crystal; case; theory; remark; result
amorphous InGaZnO4; "Zn atom (neighbours O at 1.92, 2.00 and 2.08 Å; H at 1.69 Å; nearest metal Ga at 2.99 Å; 1.69 Å from the defect) at an O vacancy holding two H (charge 0; as two H on metals; the missing O was bonded to 1 Ga and 2 Zn; nearest metals Zn at 1.5 Å, Zn at 2.7 Å, Zn at 2.8 Å, Zn at 3.5 Å and Ga at 3.5 Å)"; r2SCAN ΔSCF; "not checked against measurements; a learned potential made the glass; the structure isn't a minimum in HSE06; includes a lasting rearrangement of the glass"; Zn 2p core-level binding energy shift relative to the Zn average in the defect-free film 0.13 eV
gas-phase reaction RuF4 → RuF3 + F; -; a collision-limit estimate on PBE0-D3(BJ); not checked against measurements; "upper bound on log10(k∞/s⁻¹) at 200 °C -20.3; upper bound on log10(k∞/s⁻¹) at 300 °C -13.7; upper bound on log10(k∞/s⁻¹) at 400 °C -9.1"
amorphous indium gallium zinc oxide with an atomic ratio of In:Ga:Zn = 5:1:3; "O atom (bonded to 3 In; 2.91 Å from the defect) at an O vacancy holding one H (charge +1; as H on metal; the missing O was bonded to 2 In, 1 Ga and 1 Zn; nearest metals In at 2.0 Å, In at 2.2 Å, Zn at 2.5 Å, Ga at 2.8 Å and Zn at 3.6 Å)"; DFT (r2SCAN); "such values missed their lab check; a learned potential made the glass; the structure isn't a minimum in HSE06"; "¹⁷O C_Q 4.96 MHz; η_Q 0.41"
Si52N56H16 model of Si-rich a-SiN:H with 13% hydrogen content; reaction Si-N + HF → Si-F + H-N of one molecule with one Si-N bond, at one 1.79 Å bond picked for a low product, with the attacked Si bonded to 3 N and 1 Si, and the leaving N to 3 Si at angles of 111° and 128° to the bond; r2SCAN+rVV10; "this method missed its lab check on reaction energies; the glass is a bond-switching model"; "Δ_rG at 25 °C and gas partial pressures of 1 bar each -1.34 eV; Δ_rG at 400 °C and gas partial pressures of 1 bar each -0.72 eV; Δ_rG at 900 °C and gas partial pressures of 1 bar each 0.07 eV"